formula	symmetry	case	functional	remark	ionization energy [eV]
Ruddlesden-Popper SrLa2Al2O7	I4/mmm	(103) surface, ending in half a plane of Sr over O, from the bulk band edges	HSE06	-	5.44
VO$_{3}$	C2/m	(001) surface, terminated by 2 O, with 2 V beneath, from the bulk band edges	r2SCAN+rVV10	-	7.62
K$_{5}$AuP$_{2}$	P6$_{3}$/mmc	(10-11) surface, K-terminated, with K, K and KP beneath, from the bulk band edges	r2SCAN+rVV10	-	1.99
ErBi2O4Br	P4/mmm	(001) surface, ending in half a plane of Br over Bi, from the bulk band edges	r2SCAN	4f levels left out	6.99
CaAgGe$_{2}$O$_{6}$	C2/c	(110) surface, O-terminated, with Ca beneath, from the bulk band edges	r2SCAN	-	6.21
Rb$_{4}$B$_{9}$S$_{9}$	P-1	(001) surface, Rb-terminated, with S beneath, from the bulk band edges	HSE06	-	5.17
KNaGdNbO$_{5}$	P4/nmm	(001) surface, terminated by a half layer of K, with O beneath, from the bulk band edges	HSE06	-	4.69
half-Heusler ThRhSb	-	(110) surface, ThRhSb-terminated, with ThRhSb beneath, from the bulk band edges	r2SCAN+rVV10	-	3.87
calcium nitride fluoride	Fd-3m	(210) surface, Ca-terminated, with Ca$_{2}$N$_{2}$F$_{2}$ beneath, from the bulk band edges	r2SCAN	-	3.04
RbCrI$_{3}$	C2/c	(110) surface, RbI-terminated, with Rb beneath, from the bulk band edges	HSE06	-	5.24
chalcopyrite silver gallium sulfide	-	(101) surface, S-terminated, with Ga beneath, from the bulk band edges	HSE06	-	6.59
Sr-åkermanite (strontium magnesium disilicate)	-	(100) surface, O-terminated, with Sr beneath, from the bulk band edges	HSE06	-	8.16
BeSnAsP	Cc	(001) surface, terminated by a half layer of AsP, with BeSn beneath, from the bulk band edges	HSE06	-	5.50
clinopyroxene zinc metasilicate	-	(100) surface, terminated by a half layer of Zn, with 2 O beneath, from the bulk band edges	HSE06	-	7.37
KCu$_{2}$H$_{3}$Se$_{2}$O$_{10}$	C2/m	(11-2) surface, terminated by a half layer of O, with HO (out of HO$_{2}$), CuHSeO$_{2}$ (out of KCuHSe$_{2}$O$_{2}$), HO (out of HO$_{2}$), a half layer of O and Cu beneath, from the bulk band edges	HSE06	-	8.90
MnV$_{4}$Se$_{8}$	F-43m	(110) surface, terminated by Se (out of VSe), with a half layer of Se, V (out of VSe) and MnV$_{2}$Se$_{4}$ beneath, from the bulk band edges	HSE06	-	5.82
ordered Mg$_{0.5}$Hg$_{0.25}$Cd$_{0.25}$Se	I-42m	(110) surface, Mg$_{2}$Se$_{2}$-terminated, with HgCdSe$_{2}$ beneath, from the bulk band edges	r2SCAN+rVV10	-	5.97
SrYScTe$_{4}$	P2/m	(100) surface, terminated by a half layer of Sc, with Te beneath, from the bulk band edges	r2SCAN+rVV10	-	4.09
delafossite cuprous chromite	-	(11-20) surface, CuCrO$_{2}$-terminated, with CuCrO$_{2}$ beneath, from the bulk band edges	HSE06	-	5.28
Zn2SnSiAs4	I-4	(101) surface, ending in Zn over As, from the bulk band edges	r2SCAN	-	5.01
Hf$_{2}$(CN$_{2}$)N$_{2}$	P-3m1	(0001) surface, N-terminated, with Hf beneath, from the bulk band edges	r2SCAN	-	6.63
ordered Mg$_{0.5}$Cd$_{0.5}$Se$_{0.5}$S$_{0.5}$	R3m	(11-20) surface, MgCdSeS-terminated, with MgCdSeS beneath, from the bulk band edges	HSE06	-	6.21
CdC10N2H8I2	Cmmm	(061) surface, ending in 2 H (out of CdC2N2H4) over 2 H, half a plane of C8I2, CdC2N2H2 (out of CdC2N2H4) and 2 H, from the bulk band edges	r2SCAN+rVV10	-	5.34
CaFe$_{2}$Si$_{4}$O$_{12}$	C2	(11-1) surface, terminated by Ca$_{0.5}$O (out of CaO), with Si beneath, from the bulk band edges	r2SCAN+U	-	7.44
Tl2AlF5	Cmcm	(010) surface, ending in half a plane of Tl over F, from the bulk band edges	r2SCAN	-	6.46
Ba2MgSi2O7	C2/c	(001) surface, ending in O over Ba and SiO, from the bulk band edges	HSE06	-	7.11
Ba$_{2}$SnTe$_{2}$Se$_{2}$	P2$_{1}$/m	(10-1) surface, Ba-terminated, with Te beneath, from the bulk band edges	r2SCAN+rVV10	-	4.26
LiMo$_{3}$O$_{4}$(PO$_{4}$)$_{3}$	P-1	(010) surface, terminated by 2 O (out of 3 O), with O, O (out of 3 O) and 2 P beneath, from the bulk band edges	r2SCAN+U	-	8.96
C$_{12}$H$_{10}$MgO$_{5}$S	C2/c	(010) surface, terminated by 2 H, with C$_{2}$H$_{2}$ beneath, from the bulk band edges	HSE06	-	5.38
ordered Ga$_{0.5}$Al$_{0.5}$F$_{3}$	R-3	(11-20) surface, terminated by a half layer of F, with a half layer of F and F beneath, from the bulk band edges	r2SCAN	-	12.52
tetragonal rubidium hexaiodotellurate	-	(101) surface, I-terminated, with RbI beneath, from the bulk band edges	r2SCAN+rVV10	-	5.87
RuIn$_{3}$	P4$_{2}$/mnm	(001) surface, terminated by a half layer of In, with In beneath, from the bulk band edges	HSE06	-	3.98